First-principles data

amorphous InGaZnO$_4$ with a low mass density of 5.24 g cm⁻³, In atom (with a share of the trapped electrons; neighbours O at 2.06, 2.21, 2.23, 2.31 and 2.33 Å; nearest metal In at 2.74 Å; 2.71 Å from the defect) at interstitial H (charge -1; as a hydroxyl; nearest metals Zn at 2.6 Å, In at 2.7 Å, In at 2.7 Å, Ga at 3.0 Å and Ga at 3.3 Å)
functional: HSE06 on r²SCAN geometries
remark: such values missed their lab check, which had only other elements; a learned potential made the glass; metals trap two of the electrons, and in HSE06 such forms are almost never as stable as charge +1; includes a lasting rearrangement of the glass
indium-115 quadrupolar coupling C_Q: 265 MHz
quadrupolar asymmetry parameter η$_Q$: 0.15

amorphous In-Ga-Zn-O (In:Ga:Zn = 1:3:6), In atom (bonded to 4 O; to 5 O without the defect; 2.82 Å from the defect) at an O vacancy (charge 0; the missing O was bonded to 1 In, 1 Ga and 2 Zn; nearest metals Ga at 1.7 Å, Zn at 1.7 Å, Zn at 1.9 Å, In at 2.8 Å and Ga at 3.5 Å)
functional: r²SCAN
remark: such values missed their lab check, which had only other elements; a learned potential made the glass
indium-115 quadrupolar coupling C_Q: 289 MHz
quadrupolar asymmetry parameter η$_Q$: 0.15

amorphous In-Ga mixed oxide with a molar In-to-Ga ratio of 1:1, In atom (bonded to 5 O; 2.62 Å from the defect) at an O vacancy holding two H (charge 0; as two H on metals; the missing O was bonded to 1 In and 2 Ga; nearest metals Ga at 1.9 Å, Ga at 2.0 Å, In at 2.2 Å, In at 3.5 Å and Ga at 3.7 Å)
functional: LAK on r²SCAN geometries
remark: such values missed their lab check, which had only other elements; a learned potential made the glass
indium-115 quadrupolar coupling C_Q: -272 MHz

amorphous In-Ga-Zn oxide (In:Ga:Zn = 2:1:1), In atom (bonded to 6 O; to 5 O without the defect; 3.08 Å from the defect) at an O vacancy (charge +2; the missing O was bonded to 1 In and 2 Ga; nearest metals Ga at 2.3 Å, In at 2.5 Å, Ga at 2.6 Å, In at 3.1 Å and In at 3.6 Å)
functional: r²SCAN
remark: such values missed their lab check, which had only other elements; a learned potential made the glass
indium-115 quadrupolar coupling C_Q: 246 MHz
quadrupolar asymmetry parameter η$_Q$: 0.57

amorphous In-Ga-Zn-O (In:Ga:Zn = 4:1:1), In atom (bonded to 4 O; 3.60 Å from the defect) at an O vacancy (charge 0; the missing O was bonded to 1 In and 2 Ga; nearest metals Ga at 1.4 Å, In at 1.9 Å, Ga at 2.0 Å, In at 3.5 Å and In at 3.6 Å)
functional: r²SCAN
remark: such values missed their lab check, which had only other elements; a learned potential made the glass
indium-115 quadrupolar coupling C_Q: -159 MHz
quadrupolar asymmetry parameter η$_Q$: 0.60

amorphous In-Ga-Zn oxide (In:Ga:Zn = 1:1:2), In atom (bonded to 6 O; 3.78 Å from the defect) at interstitial H (charge +1; as a hydroxyl; nearest metals Zn at 2.3 Å, In at 2.6 Å, In at 2.8 Å, Ga at 2.8 Å and Zn at 3.3 Å)
functional: LAK on r²SCAN geometries
remark: such values missed their lab check, which had only other elements; a learned potential made the glass
indium-115 quadrupolar coupling C_Q: 209 MHz

amorphous In-Ga-Zn-O (In:Ga:Zn = 2:3:1), In atom (bonded to 5 O and 1 H; to 5 O without the defect; 2.06 Å from the defect) at interstitial H (charge -1; as H on metal; nearest metals In at 1.8 Å, In at 2.1 Å, Ga at 2.9 Å, In at 3.0 Å and Ga at 3.4 Å)
functional: HSE06 on r²SCAN geometries
remark: such values missed their lab check, which had only other elements; a learned potential made the glass; usually not the lowest form at this charge
indium-115 quadrupolar coupling C_Q: -253 MHz

amorphous In-Ga-Zn-O (In:Ga:Zn = 1:2:1), In atom (bonded to 5 O; 3.76 Å from the defect) at interstitial H (charge -1; as a hydroxyl; nearest metals Ga at 2.4 Å, Zn at 2.5 Å, Zn at 2.5 Å, In at 2.6 Å and Ga at 2.8 Å)
functional: r²SCAN
remark: such values missed their lab check, which had only other elements; a learned potential made the glass; metals trap two of the electrons, and in HSE06 such forms are almost never as stable as charge +1
indium-115 quadrupolar coupling C_Q: -215 MHz
quadrupolar asymmetry parameter η$_Q$: 0.65